compound, method, remark, E_sheet + E_free atom − E_sheet+atom at the most stable site [eV], relative energy of the deepest site (zero: Ti atom in its bulk) [eV], "most favorable site energy, adatom on the perfect sheet as reference [eV]"
Ti single atom on defective free-standing 1H-MoS2 monolayer with a four-atom vacancy (1 Mo + 3 neighbouring S) cut from the upper side, r2SCAN+rVV10, this method missed its lab check, 7.03, -2.15, -4.59